collapsed tetragonal CaFe<sub>2</sub>As<sub>2</sub> (I4/mmm) was studied in AM05, where its average DOS within approximately ±0.2 eV of the Fermi level equals 0.511 states/eV per atom.
Within PBEsol, TiMoRu<sub>2</sub> (P4/mmm) is found to have an average DOS within approximately ±0.2 eV of the Fermi level of 0.731 states/eV per atom, an average band velocity magnitude at E<sub>F</sub> of 4.541 10⁵ m/s, an isotropic shear modulus μ (Hill approximation) of 108.2 GPa, an E<sub>Hill</sub> of 286.1 GPa, a C11 of 443.4 GPa and a C12 of 142.7 GPa.
alpha-Ti was studied in r²SCAN, where its average DOS within approximately ±0.2 eV of the Fermi level equals 0.900 states/eV per atom and its average band velocity magnitude at E<sub>F</sub> equals 3.167 10⁵ m/s.
Within PBEsol, WP2 (C2/m) (-1% biaxial strain in the (100) plane) is found to have an average DOS within approximately ±0.2 eV of the Fermi level of 0.282 states/eV per atom, an E<sub>strain</sub> of 3.859 meV per atom and an avg. in-plane stress (+ = tension) of -4.185 GPa.
Within PBEsol, L12 TiPt3 (Pm-3m) (on the lattice of TiAl3) (remark: doubtful) is found to have an average DOS within approximately ±0.2 eV of the Fermi level of 0.385 states/eV per atom.
B1 InSe was studied in r²SCAN+D3(BJ), where its average DOS within approximately ±0.2 eV of the Fermi level equals 0.476 states/eV per atom and its average band velocity magnitude at E<sub>F</sub> equals 8.569 10⁵ m/s.
Within r²SCAN, In<sub>2</sub>NP (P-3m1) is found to have an average DOS within approximately ±0.2 eV of the Fermi level of 0.336 states/eV per atom and an average band velocity magnitude at E<sub>F</sub> of 7.443 10⁵ m/s.
CeAgCuGe<sub>2</sub> (I-4m2) ((001)-plane biaxial strain: +1%, cell clamped out of plane) was studied in PBE (remark: doubtful), where its average DOS within approximately ±0.2 eV of the Fermi level equals 1.603 states/eV per atom and its spin polarization near the Fermi level equals 78.90 %.
InBPSb (Pmm2) was studied in PBE, where its average DOS within approximately ±0.2 eV of the Fermi level equals 0.471 states/eV per atom.
NbTiS4 (P-6m2) was studied in LDA, where its average DOS within approximately ±0.2 eV of the Fermi level equals 0.534 states/eV per atom.
Within PBEsol, a 2D form of TaWSe<sub>4</sub> (in-plane uniaxial ε = +0.5%, ⊥ shortest lattice translation) is found to have an average DOS within approximately ±0.2 eV of the Fermi level of 0.537 states/eV per atom.
Hf2NbCN2 (Imm2) was studied in LDA, where its average DOS within approximately ±0.2 eV of the Fermi level equals 0.320 states/eV per atom.
Within PBE, NbW (P3m1) is found to have an average DOS within approximately ±0.2 eV of the Fermi level of 0.849 states/eV per atom.
Within r²SCAN, WMo3N4 (P-3m1) (-2.25% uniaxial strain along [0001], other dimensions held) is found to have an average DOS within approximately ±0.2 eV of the Fermi level of 0.338 states/eV per atom and an axial stress under uniaxial loading (tensile positive) of -19.05 GPa.
Within AM05, NiCu<sub>4</sub> (R-3m) (-1.2% strain applied along the [0001] axis) is found to have an average DOS within approximately ±0.2 eV of the Fermi level of 0.470 states/eV per atom.
Within r²SCAN, NbMo<sub>3</sub>N<sub>4</sub> (C2/m) is found to have an average DOS within approximately ±0.2 eV of the Fermi level of 0.427 states/eV per atom.
Within PBE, BaTi<sub>3</sub>O<sub>6</sub> (P4/mmm) is found to have an average DOS within approximately ±0.2 eV of the Fermi level of 0.369 states/eV per atom, a spin polarization near the Fermi level of 54.31 % and a maximum site-projected spin moment of 1.039 Bohr magnetons.
PtZn<sub>2</sub> (Fm-3m) was studied in PBEsol, where its average DOS within approximately ±0.2 eV of the Fermi level equals 0.291 states/eV per atom, its average band velocity magnitude at E<sub>F</sub> equals 10.28 10⁵ m/s, its isotropic shear modulus μ (Hill approximation) equals 18.12 GPa, its E<sub>Hill</sub> equals 51.83 GPa, its C11 equals 135.9 GPa and its C12 equals 116.9 GPa.
Within r²SCAN, Hf<sub>2</sub>Cd (I4/mmm) is found to have an average DOS within approximately ±0.2 eV of the Fermi level of 0.600 states/eV per atom and an average band velocity magnitude at E<sub>F</sub> of 3.554 10⁵ m/s.
A sheet of HfSnS2Se2 was studied in PBEsol, where its average DOS within approximately ±0.2 eV of the Fermi level equals 0.142 states/eV per atom.
SrGa<sub>2</sub> (P6/mmm) (-1.5% strain applied along the [1-100] axis) was studied in PBEsol, where its average DOS within approximately ±0.2 eV of the Fermi level equals 0.437 states/eV per atom, its average band velocity magnitude at E<sub>F</sub> equals 5.646 10⁵ m/s, its E<sub>strain</sub> equals 2.073 meV per atom and its axial stress under uniaxial loading (tensile positive) equals -1.791 GPa.
Within PBE, cubic perovskite BaNbO<sub>3</sub> (Pm-3m) ((001) plane strained biaxially by -3%) is found to have an average DOS within approximately ±0.2 eV of the Fermi level of 0.232 states/eV per atom, an E<sub>strain</sub> of 31.49 meV per atom and an avg. in-plane stress (+ = tension) of -12.72 GPa.
Within PW91, Ag3Cu3Sn2 (Pmm2) is found to have an average DOS within approximately ±0.2 eV of the Fermi level of 0.272 states/eV per atom.
TaRuZn<sub>2</sub> (Fm-3m) was studied in r²SCAN, where its average DOS within approximately ±0.2 eV of the Fermi level equals 0.400 states/eV per atom and its average band velocity magnitude at E<sub>F</sub> equals 5.244 10⁵ m/s.
YCu (Pm-3m) (on the lattice of YZn) was studied in LDA (VWN), where its average DOS within approximately ±0.2 eV of the Fermi level equals 0.616 states/eV per atom and its average band velocity magnitude at E<sub>F</sub> equals 5.566 10⁵ m/s.
Within r²SCAN, Sn (Imma) is found to have an average DOS within approximately ±0.2 eV of the Fermi level of 0.437 states/eV per atom and an average band velocity magnitude at E<sub>F</sub> of 13.20 10⁵ m/s.
Within PBE, Ti2GaAl (Pmmm) (-1% biaxial strain in the (001) plane) is found to have an average DOS within approximately ±0.2 eV of the Fermi level of 0.832 states/eV per atom, an E<sub>strain</sub> of 2.769 meV per atom and an avg. in-plane stress (+ = tension) of -2.202 GPa.
Hf<sub>4</sub>CN<sub>3</sub> (Pm-3m) (at the lattice parameters of Nb<sub>4</sub>CN<sub>3</sub>) was studied in r²SCAN, where its average DOS within approximately ±0.2 eV of the Fermi level equals 0.238 states/eV per atom.
Within PBEsol, CaLaNi<sub>2</sub>S<sub>6</sub> (Fm-3m) is found to have an average DOS within approximately ±0.2 eV of the Fermi level of 0.636 states/eV per atom.
Within PW91, TaNbAsP (Imm2) ((100) plane strained biaxially by -1.6%) (remark: doubtful: the k-mesh, or the interpolation on it, may be too coarse) is found to have an average DOS within approximately ±0.2 eV of the Fermi level of 0.142 states/eV per atom.
Within PBEsol+D3(BJ), HgSnSe<sub>3</sub> (P3m1) (+3.6% strain applied along the [11-20] axis) is found to have an average DOS within approximately ±0.2 eV of the Fermi level of 0.502 states/eV per atom.
beta′-AuZn was studied in r²SCAN+SOC, where its average DOS within approximately ±0.2 eV of the Fermi level equals 0.225 states/eV per atom and its average band velocity magnitude at E<sub>F</sub> equals 14.90 10⁵ m/s.